{"compound": "Mn₃RhP₂", "space_group": "Pmc2₁", "method": "r²SCAN", "maximum ρλ over the transport axes [×10⁻¹⁶ Ω m²]": 40.2, "spin polarization of the current [%]": 19}
{"compound": "Y₅Bi₃", "space_group": "Pnma", "method": "r2SCAN+rVV10", "maximum ρλ over the transport axes [×10⁻¹⁶ Ω m²]": 157}
{"compound": "Ta₄Ir₅Al", "space_group": "Pmmm", "method": "r²SCAN", "maximum ρλ over the transport axes [×10⁻¹⁶ Ω m²]": 27.2}
{"compound": "Pd₈InTe₂", "space_group": "C2/m", "method": "r²SCAN", "maximum ρλ over the transport axes [×10⁻¹⁶ Ω m²]": 33.3}